Computed values

With PBEsol, we obtain for Ti3V2C3N2 (I4/mmm) (lattice parameters set to Hf3V2C3N2 values) a density of states within about 0.2 eV of the Fermi energy of 0.540 states/eV per atom. With PBEsol, we obtain for InGa2AlAs4 (P-42m) an E_f of -0.30 eV atom⁻¹. With SevenNet-l3i5+D3(BJ) (machine-learned potential), we obtain for Sr2PdH4 (I4/mmm) an E_f of -0.56 eV atom⁻¹. With PBEsol, we obtain for Ti2CoPt2CuAl2 (P-4m2) (+4.5% [001]/[100] shear strain) (remark: not the ground state) a density of states within about 0.2 eV of the Fermi energy of 0.565 states/eV per atom, a spin polarization P close to the Fermi level of -14.73 %, a maximum site-projected spin moment of 1.356 μB, a strain energy per atom of 9.415 meV atom⁻¹ and a shear component of the stress tensor of 4.744 GPa. Calculations on rhombohedral potassium niobate (R3m) (-2% biaxial strain parallel to (10-10)) with LDA yield a calculated smallest valence-to-conduction band gap at the same k-point of 2.592 eV. Calculations on Na2NiO3 (C2/m) (on the lattice of Na2PdO3) with PBEsol yield an incompressibility of 69 GPa. Calculations on Ti2Ta5 (I4/mmm) (-1.2% biaxial strain in the (100) plane) with r2SCAN yield a lattice parameter c of 22.50 angstrom, a volumetric mass density of 13.41 g/cm³, a ⟨dNN⟩ of 2.830 angstrom, a shortest Ti nearest-neighbour distance of 2.816 angstrom, a maximum first-shell Ti–neighbour separation r_max of 3.363 angstrom and an out-of-plane strain normal to (100) of 1.476 %. With PET-MAD-S 1.6 (machine-learned potential), we obtain for Cu4PbSiS4Se2 (Cm) a V/N of 20.3 A^3/atom.